Relaxed structures from a DFT study of atomic Cl adsorbed on Si-terminated tetragonal WSi2(112) precovered with 9.6 F per nm²

They can include metastable forms and reference structures, such as a clean host or a free molecule. Learned potentials proposed many of the starting structures, and made any amorphous part.

A slab (F12Si60W24), relaxed in rev-vdW-DF2 with the first 48 atoms held:
96
Lattice="12.8777 0 0 -3.2607 9.6582 0 0 0 25" pbc="T T F"
Si 3.079 3.092 6
Si 9.518 3.092 6
Si -0.154 6.311 6
Si 6.285 6.311 6
Si 3.051 9.531 6
Si 9.49 9.531 6
Si 5.51 2.3 6.67
Si 11.949 2.3 6.67
Si 2.276 5.519 6.67
Si 8.715 5.519 6.67
Si -0.957 8.739 6.67
Si 5.482 8.739 6.67
W 1.479 1.485 7.322
W 7.918 1.485 7.322
W 4.685 4.705 7.322
W 11.124 4.705 7.322
W 1.451 7.924 7.322
W 7.89 7.924 7.322
Si 3.887 0.671 7.973
Si 10.326 0.671 7.973
Si 0.654 3.89 7.973
Si 7.093 3.89 7.973
Si 3.86 7.109 7.973
Si 10.299 7.109 7.973
Si 3.085 3.098 8.643
Si 9.524 3.098 8.643
Si -0.148 6.317 8.643
Si 6.29 6.317 8.643
Si 3.057 9.537 8.643
Si 9.496 9.537 8.643
W 5.493 2.283 9.294
W 11.932 2.283 9.294
W 2.26 5.503 9.294
W 8.699 5.503 9.294
W -0.973 8.722 9.294
W 5.465 8.722 9.294
Si 1.462 1.468 9.946
Si 7.901 1.468 9.946
Si 4.668 4.688 9.946
Si 11.107 4.688 9.946
Si 1.435 7.907 9.946
Si 7.874 7.907 9.946
Si 3.893 0.676 10.616
Si 10.332 0.676 10.616
Si 0.66 3.896 10.616
Si 7.099 3.896 10.616
Si 3.866 7.115 10.616
Si 10.304 7.115 10.616
W 3.056 3.085 11.232
W 9.495 3.089 11.249
W 3.045 9.521 11.224
W 9.498 9.513 11.224
W -0.16 6.312 11.271
W 6.296 6.325 11.311
Si 2.264 5.515 11.882
Si -0.951 8.746 11.883
Si 5.497 8.732 11.908
Si 5.488 2.274 11.966
Si 11.945 2.289 11.972
Si 8.696 5.5 12.007
Si 7.93 7.944 12.608
Si 7.874 1.481 12.74
Si 4.621 4.645 12.687
Si 11.114 4.705 12.704
Si 1.434 1.46 12.791
Si 1.422 7.886 12.794
W 3.877 7.137 13.14
W 10.363 7.165 13.149
W 3.912 0.69 13.188
W 10.371 0.688 13.189
W 0.687 3.918 13.163
W 7.07 3.932 13.19
Si 9.608 3.043 13.788
Si 3.031 3.08 13.797
Si 3 9.504 13.777
Si 9.472 9.479 13.784
Si -0.192 6.243 13.86
Si 6.039 6.155 13.989
Si 2.441 5.53 14.5
Si -0.934 8.885 14.505
Si 5.317 9.092 14.516
Si 8.557 4.826 14.943
F 6.041 2.849 15.099
F -0.351 2.887 15.078
F 9.497 6.218 15.056
F 6.844 6.834 15.28
Si 11.392 1.633 15.353
Si 4.844 1.669 15.359
F 2.324 5.445 16.105
F -1.043 8.759 16.108
F 5.21 9.059 16.12
F 12.284 0.685 16.321
F 5.619 0.704 16.395
F 3.881 2.469 16.382
F 10.457 2.338 16.46
F 8.349 4.543 16.493

A slab (F12Si60W24), relaxed in rev-vdW-DF2 with the first 48 atoms held:
96
Lattice="12.8777 0 0 -3.2607 9.6582 0 0 0 25" pbc="T T F"
Si 3.079 3.092 6
Si 9.518 3.092 6
Si -0.154 6.311 6
Si 6.285 6.311 6
Si 3.051 9.531 6
Si 9.49 9.531 6
Si 5.51 2.3 6.67
Si 11.949 2.3 6.67
Si 2.276 5.519 6.67
Si 8.715 5.519 6.67
Si -0.957 8.739 6.67
Si 5.482 8.739 6.67
W 1.479 1.485 7.322
W 7.918 1.485 7.322
W 4.685 4.705 7.322
W 11.124 4.705 7.322
W 1.451 7.924 7.322
W 7.89 7.924 7.322
Si 3.887 0.671 7.973
Si 10.326 0.671 7.973
Si 0.654 3.89 7.973
Si 7.093 3.89 7.973
Si 3.86 7.109 7.973
Si 10.299 7.109 7.973
Si 3.085 3.098 8.643
Si 9.524 3.098 8.643
Si -0.148 6.317 8.643
Si 6.29 6.317 8.643
Si 3.057 9.537 8.643
Si 9.496 9.537 8.643
W 5.493 2.283 9.294
W 11.932 2.283 9.294
W 2.26 5.503 9.294
W 8.699 5.503 9.294
W -0.973 8.722 9.294
W 5.465 8.722 9.294
Si 1.462 1.468 9.946
Si 7.901 1.468 9.946
Si 4.668 4.688 9.946
Si 11.107 4.688 9.946
Si 1.435 7.907 9.946
Si 7.874 7.907 9.946
Si 3.893 0.676 10.616
Si 10.332 0.676 10.616
Si 0.66 3.896 10.616
Si 7.099 3.896 10.616
Si 3.866 7.115 10.616
Si 10.304 7.115 10.616
W 3.059 3.09 11.227
W 9.504 3.087 11.223
W 3.058 9.537 11.208
W 9.496 9.525 11.222
W -0.165 6.3 11.251
W 6.301 6.325 11.31
Si 2.244 5.533 11.886
Si 8.704 5.516 11.91
Si -0.919 8.723 11.886
Si 5.497 8.732 11.907
Si 5.499 2.297 11.977
Si 11.943 2.298 11.977
Si 7.926 7.947 12.634
Si 7.871 1.481 12.743
Si 4.632 4.648 12.706
Si 1.436 1.459 12.768
Si 11.131 4.699 12.754
Si 1.328 7.789 13.015
W 3.881 7.133 13.141
W 10.349 7.145 13.135
W 3.918 0.694 13.181
W 10.364 0.709 13.18
W 0.689 3.933 13.175
W 7.12 3.958 13.178
Si 2.987 9.474 13.742
Si 3.039 3.061 13.784
Si 9.508 3.062 13.767
Si 9.449 9.455 13.801
Si 6.067 6.148 14.015
Si -0.304 6.172 14.202
Si 9.061 5.397 14.506
Si 2.442 5.492 14.488
Si -0.988 8.893 14.496
Si 5.329 9.088 14.514
F -0.32 2.9 15.058
F 6.112 2.87 15.088
Si 4.907 1.691 15.341
Si 11.373 1.696 15.332
F 6.802 6.883 15.304
F -0.421 6.01 15.819
F 9.056 5.297 16.107
F 2.467 5.428 16.093
F -1.058 8.895 16.102
F 5.198 9.088 16.114
F 12.203 0.751 16.346
F 5.68 0.721 16.368
F 3.949 2.501 16.358
F 10.418 2.475 16.369

A slab (F12Si60W24), relaxed in rev-vdW-DF2 with the first 48 atoms held:
96
Lattice="12.8777 0 0 -3.2607 9.6582 0 0 0 25" pbc="T T F"
Si 3.079 3.092 6
Si 9.518 3.092 6
Si -0.154 6.311 6
Si 6.285 6.311 6
Si 3.051 9.531 6
Si 9.49 9.531 6
Si 5.51 2.3 6.67
Si 11.949 2.3 6.67
Si 2.276 5.519 6.67
Si 8.715 5.519 6.67
Si -0.957 8.739 6.67
Si 5.482 8.739 6.67
W 1.479 1.485 7.322
W 7.918 1.485 7.322
W 4.685 4.705 7.322
W 11.124 4.705 7.322
W 1.451 7.924 7.322
W 7.89 7.924 7.322
Si 3.887 0.671 7.973
Si 10.326 0.671 7.973
Si 0.654 3.89 7.973
Si 7.093 3.89 7.973
Si 3.86 7.109 7.973
Si 10.299 7.109 7.973
Si 3.085 3.098 8.643
Si 9.524 3.098 8.643
Si -0.148 6.317 8.643
Si 6.29 6.317 8.643
Si 3.057 9.537 8.643
Si 9.496 9.537 8.643
W 5.493 2.283 9.294
W 11.932 2.283 9.294
W 2.26 5.503 9.294
W 8.699 5.503 9.294
W -0.973 8.722 9.294
W 5.465 8.722 9.294
Si 1.462 1.468 9.946
Si 7.901 1.468 9.946
Si 4.668 4.688 9.946
Si 11.107 4.688 9.946
Si 1.435 7.907 9.946
Si 7.874 7.907 9.946
Si 3.893 0.676 10.616
Si 10.332 0.676 10.616
Si 0.66 3.896 10.616
Si 7.099 3.896 10.616
Si 3.866 7.115 10.616
Si 10.304 7.115 10.616
W 3.06 3.081 11.224
W 9.499 3.081 11.224
W 3.05 9.525 11.222
W 9.489 9.525 11.222
W -0.142 6.321 11.314
W 6.297 6.321 11.314
Si 2.259 5.509 11.914
Si 8.698 5.509 11.915
Si -0.94 8.734 11.909
Si 5.498 8.734 11.909
Si 5.505 2.292 11.984
Si 11.944 2.292 11.984
Si 1.481 7.939 12.627
Si 7.92 7.939 12.627
Si 4.636 4.634 12.707
Si 11.075 4.634 12.707
Si 1.416 1.467 12.759
Si 7.854 1.467 12.759
W 3.907 7.133 13.141
W 10.346 7.133 13.141
W 3.918 0.707 13.181
W 10.357 0.707 13.181
W 0.678 3.948 13.18
W 7.116 3.948 13.18
Si 3.049 3.051 13.782
Si 9.488 3.052 13.782
Si 2.975 9.454 13.796
Si 9.414 9.454 13.796
Si -0.355 6.138 14.03
Si 6.083 6.137 14.031
Si 2.639 5.379 14.516
Si 9.077 5.38 14.516
Si -1.101 9.069 14.514
Si 5.338 9.069 14.514
F -0.352 2.867 15.11
F 6.086 2.869 15.11
F 0.383 6.874 15.316
F 6.822 6.874 15.316
Si 4.894 1.679 15.355
Si 11.334 1.678 15.355
F 2.638 5.271 16.119
F 9.076 5.272 16.118
F -1.23 9.071 16.114
F 5.209 9.071 16.114
F 5.681 0.701 16.369
F 12.119 0.7 16.369
F 3.927 2.457 16.385
F 10.367 2.458 16.384

A slab (F12Si60W24), relaxed in rev-vdW-DF2 with the first 48 atoms held:
96
Lattice="12.8777 0 0 -3.2607 9.6582 0 0 0 25" pbc="T T F"
Si 3.079 3.092 6
Si 9.518 3.092 6
Si -0.154 6.311 6
Si 6.285 6.311 6
Si 3.051 9.531 6
Si 9.49 9.531 6
Si 5.51 2.3 6.67
Si 11.949 2.3 6.67
Si 2.276 5.519 6.67
Si 8.715 5.519 6.67
Si -0.957 8.739 6.67
Si 5.482 8.739 6.67
W 1.479 1.485 7.322
W 7.918 1.485 7.322
W 4.685 4.705 7.322
W 11.124 4.705 7.322
W 1.451 7.924 7.322
W 7.89 7.924 7.322
Si 3.887 0.671 7.973
Si 10.326 0.671 7.973
Si 0.654 3.89 7.973
Si 7.093 3.89 7.973
Si 3.86 7.109 7.973
Si 10.299 7.109 7.973
Si 3.085 3.098 8.643
Si 9.524 3.098 8.643
Si -0.148 6.317 8.643
Si 6.29 6.317 8.643
Si 3.057 9.537 8.643
Si 9.496 9.537 8.643
W 5.493 2.283 9.294
W 11.932 2.283 9.294
W 2.26 5.503 9.294
W 8.699 5.503 9.294
W -0.973 8.722 9.294
W 5.465 8.722 9.294
Si 1.462 1.468 9.946
Si 7.901 1.468 9.946
Si 4.668 4.688 9.946
Si 11.107 4.688 9.946
Si 1.435 7.907 9.946
Si 7.874 7.907 9.946
Si 3.893 0.676 10.616
Si 10.332 0.676 10.616
Si 0.66 3.896 10.616
Si 7.099 3.896 10.616
Si 3.866 7.115 10.616
Si 10.304 7.115 10.616
W 3.067 3.096 11.222
W 9.501 3.082 11.219
W 3.043 9.524 11.225
W -0.153 6.301 11.265
W 6.291 6.319 11.308
W 9.507 9.534 11.283
Si 2.268 5.512 11.886
Si 8.694 5.507 11.907
Si 5.485 8.733 11.91
Si -0.972 8.755 11.92
Si 5.502 2.292 11.985
Si 11.945 2.276 12.021
Si 1.52 1.532 12.581
Si 7.88 7.907 12.565
Si 4.634 4.639 12.694
Si 7.856 1.463 12.758
Si 11.085 4.656 12.774
Si 1.422 7.862 12.792
W 3.882 7.128 13.143
W 10.32 7.138 13.142
W 3.924 0.695 13.187
W 10.356 0.683 13.198
W 0.682 3.94 13.162
W 7.113 3.949 13.181
Si 3.015 3.046 13.802
Si 9.466 3.054 13.761
Si 3.001 9.483 13.784
Si -0.198 6.22 13.867
Si 6.064 6.139 14.016
Si 9.296 9.267 13.971
Si 9.028 5.411 14.509
Si 2.513 5.469 14.508
Si -0.671 8.623 14.518
Si 5.317 9.076 14.528
F 0.68 0.474 15
F 6.096 2.878 15.099
F -0.49 2.826 15.192
Si 4.896 1.696 15.348
F 6.784 6.869 15.316
Si 11.13 1.728 15.418
F 9.033 5.308 16.11
F 2.388 5.393 16.111
F -0.672 8.481 16.121
F 5.188 9.071 16.129
F 10.079 2.659 16.244
F 5.667 0.729 16.383
F 3.934 2.503 16.366
F 11.609 0.783 16.617

A slab (ClF12Si60W24), relaxed in rev-vdW-DF2 with the first 48 atoms held:
97
Lattice="12.8777 0 0 -3.2607 9.6582 0 0 0 25" pbc="T T F"
Si 3.079 3.092 6
Si 9.518 3.092 6
Si -0.154 6.311 6
Si 6.285 6.311 6
Si 3.051 9.531 6
Si 9.49 9.531 6
Si 5.51 2.3 6.67
Si 11.949 2.3 6.67
Si 2.276 5.519 6.67
Si 8.715 5.519 6.67
Si -0.957 8.739 6.67
Si 5.482 8.739 6.67
W 1.479 1.485 7.322
W 7.918 1.485 7.322
W 4.685 4.705 7.322
W 11.124 4.705 7.322
W 1.451 7.924 7.322
W 7.89 7.924 7.322
Si 3.887 0.671 7.973
Si 10.326 0.671 7.973
Si 0.654 3.89 7.973
Si 7.093 3.89 7.973
Si 3.86 7.109 7.973
Si 10.299 7.109 7.973
Si 3.085 3.098 8.643
Si 9.524 3.098 8.643
Si -0.148 6.317 8.643
Si 6.29 6.317 8.643
Si 3.057 9.537 8.643
Si 9.496 9.537 8.643
W 5.493 2.283 9.294
W 11.932 2.283 9.294
W 2.26 5.503 9.294
W 8.699 5.503 9.294
W -0.973 8.722 9.294
W 5.465 8.722 9.294
Si 1.462 1.468 9.946
Si 7.901 1.468 9.946
Si 4.668 4.688 9.946
Si 11.107 4.688 9.946
Si 1.435 7.907 9.946
Si 7.874 7.907 9.946
Si 3.893 0.676 10.616
Si 10.332 0.676 10.616
Si 0.66 3.896 10.616
Si 7.099 3.896 10.616
Si 3.866 7.115 10.616
Si 10.304 7.115 10.616
W 3.06 3.089 11.229
W 6.276 6.304 11.227
W 3.05 9.521 11.225
W 9.495 9.519 11.23
W 9.494 3.087 11.255
W -0.155 6.312 11.273
Si 2.275 5.514 11.883
Si -0.951 8.749 11.887
Si 5.521 8.684 11.924
Si 5.486 2.285 11.969
Si 11.939 2.293 12.003
Si 8.651 5.516 12.035
Si 7.931 7.939 12.601
Si 7.878 1.497 12.736
Si 4.684 4.701 12.659
Si 11.114 4.706 12.717
Si 1.44 1.475 12.794
Si 1.434 7.892 12.797
W 10.361 7.166 13.149
W 3.91 0.693 13.183
W 10.349 0.672 13.196
W 0.7 3.929 13.183
W 7.066 3.932 13.218
W 3.898 7.134 13.162
Si 3.074 3.108 13.777
Si 9.62 3.056 13.801
Si 2.999 9.512 13.768
Si 9.464 9.494 13.79
Si -0.191 6.267 13.853
Si 2.396 5.569 14.499
Si -0.983 8.941 14.509
Si 5.322 9.009 14.502
Si 5.747 5.946 14.564
Si 8.526 4.846 14.972
F 9.503 6.219 15.048
F 6.073 2.77 15.11
F 6.94 6.974 15.142
Si 4.838 1.639 15.372
Si 11.108 1.36 15.475
Cl -0.169 3.043 15.45
F 5.251 5.324 15.969
F 2.24 5.508 16.099
F -1.083 8.816 16.113
F 5.224 9.008 16.109
F 5.579 0.641 16.4
F 3.876 2.446 16.383
F 11.915 0.361 16.455
F 10.134 2.077 16.538
F 8.393 4.57 16.53

A slab (ClF12Si60W24), relaxed in rev-vdW-DF2 with the first 48 atoms held:
97
Lattice="12.8777 0 0 -3.2607 9.6582 0 0 0 25" pbc="T T F"
Si 3.079 3.092 6
Si 9.518 3.092 6
Si -0.154 6.311 6
Si 6.285 6.311 6
Si 3.051 9.531 6
Si 9.49 9.531 6
Si 5.51 2.3 6.67
Si 11.949 2.3 6.67
Si 2.276 5.519 6.67
Si 8.715 5.519 6.67
Si -0.957 8.739 6.67
Si 5.482 8.739 6.67
W 1.479 1.485 7.322
W 7.918 1.485 7.322
W 4.685 4.705 7.322
W 11.124 4.705 7.322
W 1.451 7.924 7.322
W 7.89 7.924 7.322
Si 3.887 0.671 7.973
Si 10.326 0.671 7.973
Si 0.654 3.89 7.973
Si 7.093 3.89 7.973
Si 3.86 7.109 7.973
Si 10.299 7.109 7.973
Si 3.085 3.098 8.643
Si 9.524 3.098 8.643
Si -0.148 6.317 8.643
Si 6.29 6.317 8.643
Si 3.057 9.537 8.643
Si 9.496 9.537 8.643
W 5.493 2.283 9.294
W 11.932 2.283 9.294
W 2.26 5.503 9.294
W 8.699 5.503 9.294
W -0.973 8.722 9.294
W 5.465 8.722 9.294
Si 1.462 1.468 9.946
Si 7.901 1.468 9.946
Si 4.668 4.688 9.946
Si 11.107 4.688 9.946
Si 1.435 7.907 9.946
Si 7.874 7.907 9.946
Si 3.893 0.676 10.616
Si 10.332 0.676 10.616
Si 0.66 3.896 10.616
Si 7.099 3.896 10.616
Si 3.866 7.115 10.616
Si 10.304 7.115 10.616
W 3.052 3.078 11.237
W 3.042 9.518 11.228
W 9.491 9.514 11.218
W 9.499 3.09 11.257
W -0.158 6.319 11.276
W 6.296 6.322 11.309
Si 2.26 5.508 11.895
Si 5.498 8.728 11.901
Si 5.497 2.273 11.974
Si 11.952 2.272 12.005
Si 8.699 5.51 12.017
Si -0.968 8.751 11.976
Si 7.928 7.939 12.597
Si 7.872 1.483 12.747
Si 4.628 4.642 12.678
Si 11.1 4.676 12.67
Si 1.463 7.917 12.668
Si 1.442 1.459 12.784
W 3.885 7.136 13.135
W 3.93 0.708 13.201
W 10.343 0.667 13.186
W 0.699 3.925 13.183
W 7.073 3.937 13.192
W 10.369 7.169 13.176
Si 9.619 3.031 13.807
Si 3.055 3.08 13.793
Si -0.286 6.151 13.843
Si 9.444 9.447 13.793
Si 2.992 9.495 13.783
Si 6.047 6.154 13.992
Si 2.566 5.451 14.505
Si 5.289 9.055 14.501
Si -0.564 8.933 14.877
Si 8.565 4.809 14.955
F 6.068 2.89 15.085
F 9.498 6.204 15.072
Si 4.877 1.7 15.349
F 6.856 6.851 15.267
Si 11.101 1.356 15.474
Cl -0.162 3.004 15.464
F 0.329 7.929 15.817
F -1.495 9.569 16.032
F 2.429 5.375 16.105
F 5.208 9.024 16.107
F 5.678 0.746 16.373
F 3.924 2.492 16.385
F 11.846 0.329 16.465
F 10.117 2.089 16.52
F 8.34 4.531 16.503

A slab (ClF12Si60W24), relaxed in rev-vdW-DF2 with the first 48 atoms held:
97
Lattice="12.8777 0 0 -3.2607 9.6582 0 0 0 25" pbc="T T F"
Si 3.079 3.092 6
Si 9.518 3.092 6
Si -0.154 6.311 6
Si 6.285 6.311 6
Si 3.051 9.531 6
Si 9.49 9.531 6
Si 5.51 2.3 6.67
Si 11.949 2.3 6.67
Si 2.276 5.519 6.67
Si 8.715 5.519 6.67
Si -0.957 8.739 6.67
Si 5.482 8.739 6.67
W 1.479 1.485 7.322
W 7.918 1.485 7.322
W 4.685 4.705 7.322
W 11.124 4.705 7.322
W 1.451 7.924 7.322
W 7.89 7.924 7.322
Si 3.887 0.671 7.973
Si 10.326 0.671 7.973
Si 0.654 3.89 7.973
Si 7.093 3.89 7.973
Si 3.86 7.109 7.973
Si 10.299 7.109 7.973
Si 3.085 3.098 8.643
Si 9.524 3.098 8.643
Si -0.148 6.317 8.643
Si 6.29 6.317 8.643
Si 3.057 9.537 8.643
Si 9.496 9.537 8.643
W 5.493 2.283 9.294
W 11.932 2.283 9.294
W 2.26 5.503 9.294
W 8.699 5.503 9.294
W -0.973 8.722 9.294
W 5.465 8.722 9.294
Si 1.462 1.468 9.946
Si 7.901 1.468 9.946
Si 4.668 4.688 9.946
Si 11.107 4.688 9.946
Si 1.435 7.907 9.946
Si 7.874 7.907 9.946
Si 3.893 0.676 10.616
Si 10.332 0.676 10.616
Si 0.66 3.896 10.616
Si 7.099 3.896 10.616
Si 3.866 7.115 10.616
Si 10.304 7.115 10.616
W 3.065 3.074 11.223
W 3.042 9.524 11.229
W 9.491 9.516 11.215
W 9.49 3.087 11.255
W -0.146 6.322 11.303
W 6.29 6.321 11.312
Si 2.26 5.507 11.905
Si -0.951 8.735 11.893
Si 5.495 8.731 11.911
Si 5.489 2.267 12.004
Si 11.942 2.293 11.988
Si 8.697 5.503 12.017
Si 1.476 7.922 12.64
Si 7.933 7.942 12.596
Si 4.628 4.63 12.696
Si 11.101 4.683 12.684
Si 1.408 1.464 12.784
Si 7.857 1.482 12.758
W 3.892 7.132 13.141
W 10.384 7.169 13.145
W 3.89 0.669 13.183
W 10.355 0.686 13.186
W 0.696 3.937 13.162
W 7.079 3.942 13.224
Si 3.066 3.04 13.783
Si 9.604 3.039 13.792
Si 2.965 9.476 13.798
Si 9.423 9.495 13.765
Si -0.296 6.132 13.99
Si 6.053 6.167 13.996
Si 2.637 5.359 14.512
Si -1.107 9.012 14.496
Si 5.297 9.092 14.515
Si 8.616 4.855 14.943
F 9.523 6.266 15.055
F -0.395 2.824 15.154
F 6.862 6.863 15.273
Si 11.335 1.601 15.389
F 0.338 6.787 15.37
Si 4.551 1.363 15.483
Cl 6.139 2.979 15.482
F 2.657 5.242 16.115
F -1.253 9.017 16.097
F 5.188 9.074 16.119
F 12.161 0.598 16.35
F 5.295 0.348 16.49
F 3.524 2.094 16.487
F 10.364 2.294 16.472
F 8.462 4.599 16.505

A slab (ClF12Si60W24), relaxed in rev-vdW-DF2 with the first 48 atoms held:
97
Lattice="12.8777 0 0 -3.2607 9.6582 0 0 0 25" pbc="T T F"
Si 3.079 3.092 6
Si 9.518 3.092 6
Si -0.154 6.311 6
Si 6.285 6.311 6
Si 3.051 9.531 6
Si 9.49 9.531 6
Si 5.51 2.3 6.67
Si 11.949 2.3 6.67
Si 2.276 5.519 6.67
Si 8.715 5.519 6.67
Si -0.957 8.739 6.67
Si 5.482 8.739 6.67
W 1.479 1.485 7.322
W 7.918 1.485 7.322
W 4.685 4.705 7.322
W 11.124 4.705 7.322
W 1.451 7.924 7.322
W 7.89 7.924 7.322
Si 3.887 0.671 7.973
Si 10.326 0.671 7.973
Si 0.654 3.89 7.973
Si 7.093 3.89 7.973
Si 3.86 7.109 7.973
Si 10.299 7.109 7.973
Si 3.085 3.098 8.643
Si 9.524 3.098 8.643
Si -0.148 6.317 8.643
Si 6.29 6.317 8.643
Si 3.057 9.537 8.643
Si 9.496 9.537 8.643
W 5.493 2.283 9.294
W 11.932 2.283 9.294
W 2.26 5.503 9.294
W 8.699 5.503 9.294
W -0.973 8.722 9.294
W 5.465 8.722 9.294
Si 1.462 1.468 9.946
Si 7.901 1.468 9.946
Si 4.668 4.688 9.946
Si 11.107 4.688 9.946
Si 1.435 7.907 9.946
Si 7.874 7.907 9.946
Si 3.893 0.676 10.616
Si 10.332 0.676 10.616
Si 0.66 3.896 10.616
Si 7.099 3.896 10.616
Si 3.866 7.115 10.616
Si 10.304 7.115 10.616
W 3.062 3.088 11.238
W 9.501 3.09 11.22
W -0.164 6.299 11.23
W 3.047 9.527 11.227
W 9.479 9.513 11.197
W 6.304 6.323 11.309
Si 2.261 5.527 11.879
Si 8.701 5.528 11.911
Si 5.506 8.733 11.902
Si 5.491 2.282 11.997
Si 11.954 2.286 11.963
Si -0.958 8.744 11.997
Si 7.866 1.478 12.729
Si 4.645 4.649 12.683
Si 7.928 7.962 12.655
Si 1.439 1.448 12.786
Si 11.097 4.669 12.765
Si 1.413 7.879 12.812
W 3.906 7.128 13.132
W 3.952 0.728 13.24
W 10.356 0.717 13.175
W 0.67 3.941 13.159
W 7.125 3.96 13.171
W 10.335 7.137 13.17
Si 3.006 3.066 13.798
Si 9.488 3.064 13.761
Si 3.007 9.464 13.78
Si 9.497 9.534 13.782
Si -0.149 6.239 13.851
Si 6.085 6.147 14.008
Si 9.042 5.407 14.513
Si 2.528 5.454 14.482
Si 5.357 9.061 14.512
F -0.32 2.931 15.039
F 6.217 2.97 15.105
F -0.473 9.251 15.194
Si 11.327 1.762 15.318
F 6.791 6.842 15.334
Si -1.592 7.99 15.341
Si 5.017 1.806 15.356
F 9.033 5.272 16.114
F 2.443 5.389 16.09
F 5.225 9.055 16.113
F 10.349 2.652 16.262
F 5.771 0.823 16.386
F 12.043 0.886 16.449
F 4.056 2.606 16.374
Cl -0.366 6.625 16.474
F -2.49 8.491 16.563

A slab (F12Si60W24), relaxed in rev-vdW-DF2 with the first 48 atoms held:
96
Lattice="12.8777 0 0 -3.2607 9.6582 0 0 0 25" pbc="T T F"
Si 3.079 3.092 6
Si 9.518 3.092 6
Si -0.154 6.311 6
Si 6.285 6.311 6
Si 3.051 9.531 6
Si 9.49 9.531 6
Si 5.51 2.3 6.67
Si 11.949 2.3 6.67
Si 2.276 5.519 6.67
Si 8.715 5.519 6.67
Si -0.957 8.739 6.67
Si 5.482 8.739 6.67
W 1.479 1.485 7.322
W 7.918 1.485 7.322
W 4.685 4.705 7.322
W 11.124 4.705 7.322
W 1.451 7.924 7.322
W 7.89 7.924 7.322
Si 3.887 0.671 7.973
Si 10.326 0.671 7.973
Si 0.654 3.89 7.973
Si 7.093 3.89 7.973
Si 3.86 7.109 7.973
Si 10.299 7.109 7.973
Si 3.085 3.098 8.643
Si 9.524 3.098 8.643
Si -0.148 6.317 8.643
Si 6.29 6.317 8.643
Si 3.057 9.537 8.643
Si 9.496 9.537 8.643
W 5.493 2.283 9.294
W 11.932 2.283 9.294
W 2.26 5.503 9.294
W 8.699 5.503 9.294
W -0.973 8.722 9.294
W 5.465 8.722 9.294
Si 1.462 1.468 9.946
Si 7.901 1.468 9.946
Si 4.668 4.688 9.946
Si 11.107 4.688 9.946
Si 1.435 7.907 9.946
Si 7.874 7.907 9.946
Si 3.893 0.676 10.616
Si 10.332 0.676 10.616
Si 0.66 3.896 10.616
Si 7.099 3.896 10.616
Si 3.866 7.115 10.616
Si 10.304 7.115 10.616
W 3.064 3.087 11.231
W 6.278 6.3 11.229
W 3.041 9.518 11.224
W 9.495 3.094 11.277
W -0.151 6.31 11.267
W 9.501 9.524 11.271
Si 2.279 5.512 11.88
Si -0.956 8.75 11.889
Si 5.51 8.666 11.912
Si 5.487 2.28 11.97
Si 11.949 2.295 11.964
Si 8.647 5.52 12.045
Si 7.929 7.948 12.604
Si 7.874 1.484 12.723
Si 4.689 4.692 12.653
Si 11.106 4.705 12.702
Si 1.461 1.481 12.765
Si 1.445 7.876 12.784
W 10.328 0.677 13.132
W 0.698 3.933 13.147
W 3.917 0.682 13.192
W 7.069 3.922 13.227
W 3.9 7.124 13.166
W 10.36 7.165 13.155
Si 3.071 3.09 13.781
Si 9.604 3.052 13.837
Si -0.171 6.238 13.841
Si 3.012 9.504 13.77
Si 9.536 9.48 13.857
Si 2.464 5.496 14.502
Si -0.758 8.714 14.513
Si 5.332 9.035 14.488
Si 5.753 5.951 14.561
Si 11.576 1.608 14.996
Si 8.51 4.859 14.979
F 6.069 2.765 15.116
F -0.262 2.944 15.055
F 9.512 6.21 15.066
F 6.951 6.974 15.143
Si 4.843 1.622 15.377
F 5.263 5.328 15.971
F 2.262 5.439 16.098
F -0.885 8.611 16.12
F 5.267 9.05 16.095
F 5.598 0.63 16.402
F 3.883 2.418 16.4
F 8.389 4.567 16.54
F 11.389 1.414 16.564
